K2TaNbO6 (space group #225) by PW91 => volume 13.0 Å³ per atom
Hg4TeSO8 (space group P2) by PBEsol => hole mass (harmonic mean over directions) 0.562 m_e
Y2GeI2 (space group #166), 2D form, 2L by r²SCAN+rVV10 => ionization potential 4.73 eV
PtNiGe2 (space group #11), (010) surface, 7.2 Å thick by PBEsol => mean distance to the nearest neighbour 2.366 Å, distance between the film's outermost nuclei 5.533 Å, shortest distance between two atoms 2.305 Å
Li2TaNbO6 (space group #146), neutral Vac_{Nb} center, simulation box of 40 atoms by r2SCAN => mean outward shift of the defect site's first shell of neighbours 0.252 Å, largest shift of a host atom 0.680 Å
Cd2Zn8Te5SSe4 (space group #6) by Stillinger-Weber (force field) => volume 26.2 Å³ per atom
L10 NiCu (space group P4/mmm) by PBEsol => density of states within about 0.2 eV of the Fermi level 1.453 states/eV per atom, mean Fermi velocity 2.491 10⁵ m/s
Si2GeO6 (space group #21) by PBE (remark: doubtful: the cell and its end members may not have kept one structure) => energy of mixing from SiO2 and GeO2 in the P6422 structure 4.028 meV/atom
Zr2Sn2S7Se (space group #8), neutral Vac_{S} center (site 3 of 5), 24-atom cell, μi = μi(pure element) by PBE => formation energy 0.90 eV
CuAu-ordered InGaP2 (space group P-4m2), neutral In vacancy, 32-atom cell by PBE+D3 (remark: doubtful: the moment doesn't fit the electron count, so bands are partly filled on this k-mesh) => net spin moment of the cell 0.804 μB, largest spin moment on one atom 0.061 μB
fluorite-type cobalt disilicide, (111) surface, 9.3 Å thick by rVV10 => density of states within about 0.2 eV of the Fermi level 0.712 states/eV per atom
AgAu4CuSn6 (space group #146) by RPBE => density of states within about 0.4 eV of the Fermi level 0.359 states/eV per atom
ScInGa2O6 (space group #164), (10-10) surface, 8.6 Å thick by SevenNet-l3i5 (machine-learned potential) => surface energy 0.91 J/m²
InAl3As4 (space group I4/mmm), Si substituting for Al (site 2 of 2), 1 in 12 by PBEsol => density of states within about 0.4 eV of the Fermi level 0.388 states/eV per atom
Sn3GeSe4 (space group #221) by LDA (remark: doubtful: the cell and its end members may not have kept one structure) => energy of mixing from SnSe and GeSe in the Fm-3m structure 22.41 meV/atom
MnNiAlSi (space group #216), (110) surface, 4.0 Å thick by PBE (remark: doubtful) => density of states within about 0.2 eV of the Fermi level 0.479 states/eV per atom, spin polarisation near the Fermi level -25.33 %